The (101) surface plane of Ag1 Cu5 Pt4 (space group P4/mmm, tetragonal) (10.8 Å thick film) was studied in DFT-LDA, where its E_vac − EF equals 5.10 eV.
A (001) film of Si1 Ti1 Zr1 (approximately 7 Å thick, indexed in the ordered unit cell, with Hf on the outermost Zr sites) was studied in DFT-LDA, where its E_vac − EF equals 3.65 eV.
The (11-20) surface plane of Co1 Pd3 (space group R-3m, rhombohedral) (5.4 Å thick film) was studied in r2SCAN meta-GGA, where its E_vac − EF equals 4.77 eV.
Within HSE06 hybrid DFT, the (100) surface of U2Pt2In (space group P4/mbm) (3.8 Å film) (remark: not the ground state; doubtful) is found to have an E_vac − EF of 3.48 eV.
The (10-11) surface plane of Cr7 Mo6 (space group R-3m, rhombohedral) (12.3 Å thick film) was studied in DFT-LDA, where its E_vac − EF equals 4.50 eV.
The (001) surface plane of Ag1 Hf1 Sc1 (space group Pnma, orthorhombic) (6.0 Å thick film) was studied in DFT (PBEsol), where its E_vac − EF equals 3.75 eV.
The (11-20) surface of BaSrPd2P2 (space group P-3m1) (4.1 Å film) was studied in DFT (PBEsol), where its E_vac − EF equals 2.57 eV.
The (100) surface plane of As1 Au1 Sn1 (space group C2, monoclinic) (16.7 Å thick film) was studied in r2SCAN meta-GGA, where its E_vac − EF equals 4.98 eV.
Within r2SCAN meta-GGA, the (11-20) surface of HfTiNbN3 (space group P3m1) (9.3 Å film) is found to have an E_vac − EF of 3.10 eV.
The (010) surface of InAlSb2 (space group Cm) (5.6 Å film) was studied in r²SCAN+D3(BJ), where its E_vac − EF equals 4.34 eV.
Within SOGGA, the (101) surface plane of Ba4 Ca5 Sr4 (space group I4/m, tetragonal) (5.5 Å thick film) is found to have an E_vac − EF of 2.38 eV.
Within DFT-LDA, the (100) surface plane of Ni1 V8 (space group I4/mmm, tetragonal) (17.4 Å thick film) (remark: doubtful: the cells may be in different spin or electronic states, so their differences needn't come from the stated change) is found to have an E_vac − EF of 3.52 eV.
Within HISS+SOC, the (100) surface of IrPt (space group P4/nmm) (5.5 Å film) is found to have an E_vac − EF of 5.76 eV.
Within DFT (PBEsol), the (100) surface plane of Ge1 Ir1 Y2 (space group P21/m, monoclinic) (10.7 Å thick film) is found to have an E_vac − EF of 3.65 eV.
A (001) film of CdSn4Se5 (about 15 Å thick ({100} on the underlying cubic axes), with Te for the outermost Se) was studied in vdW-DF3-opt1 (remark: doubtful), where its E_vac − EF equals 4.34 eV.
The (110) surface of CrAl (space group Imma) (6.1 Å film) was studied in TASK (remark: doubtful), where its E_vac − EF equals 4.19 eV.
The (001) surface of LaIr4B4 (space group P42/n) (7.9 Å film) was studied in DFT (PBEsol), where its E_vac − EF equals 4.44 eV.
A (110) film of Co2 Ir3 W1 (approximately 8 Å thick, indexed in the ordered unit cell, with Ru on the outermost Co sites) was studied in r2SCAN meta-GGA (remark: doubtful), where its E_vac − EF equals 4.75 eV.
A (11-20) film of ScAuIn (about 9 Å thick) was studied in OFR2, where its E_vac − EF equals 4.29 eV.
Within DFT (PBEsol), the (010) surface plane of Ag1 Cu1 O2 (space group P21/c, monoclinic) (8.2 Å thick film) is found to have an E_vac − EF of 5.80 eV.
The (11-20) surface plane of Al2 C1 N1 Ta4 (space group P-3m1, trigonal) (4.5 Å thick film) was studied in DFT (PBEsol), where its E_vac − EF equals 3.83 eV.
A (10-10) film of Pd1 Pt2 Sr6 (approximately 13 Å thick, indexed in the ordered unit cell, with Au on the outermost Pt sites) was studied in DFT (PBEsol), where its E_vac − EF equals 2.79 eV.
The (001) surface plane of Rh1 S4 Ti2 (space group C2/m, monoclinic) (10.4 Å thick film) was studied in r2SCAN meta-GGA, where its E_vac − EF equals 5.23 eV.
Within optPBE-vdW, the (101) surface of MoPt5Cu4 (space group P4/mmm) (8.2 Å film) is found to have an E_vac − EF of 5.14 eV.